Calculated properties

Sr-Pd-Al compound Sr3Pd4Al4 (Immm, No. 71) by r2SCAN (remark: metallic, and in good metals electrons carry most of the heat) -> Pugh's ratio B/G 2.39, speed of sound (longitudinal) 4.51 km/s, vt 2.34 km/s, mean sound velocity vm 2.62 km/s, θD 282 K, minimum lattice thermal conductivity κ_min 0.67 W/mK
VO2 (vanadium oxide) (Pnma, No. 62) by r2SCAN+U -> Pugh's ratio B/G 0.63, speed of sound (longitudinal) 4.00 km/s, vt 2.86 km/s, mean sound velocity vm 3.09 km/s, θD 372 K, minimum lattice thermal conductivity κ_min 0.88 W/mK; vs expt.: VO2 (phase not stated): Debye temperature = 750 K (150 to 300 K, calorimetric, heat capacity)
SrTeSe2 (Pm) by r2SCAN+rVV10 -> Pugh's ratio B/G 1.80, speed of sound (longitudinal) 3.38 km/s, vt 1.91 km/s, mean sound velocity vm 2.12 km/s, θD 203 K, minimum lattice thermal conductivity κ_min 0.41 W/mK
Ca-Mg-Pt compound Ca8Mg2Pt (C2/m, No. 12) by r2SCAN (remark: metallic, and in good metals electrons carry most of the heat) -> Pugh's ratio B/G 2.37, speed of sound (longitudinal) 3.86 km/s, vt 2.01 km/s, mean sound velocity vm 2.25 km/s, θD 206 K, minimum lattice thermal conductivity κ_min 0.42 W/mK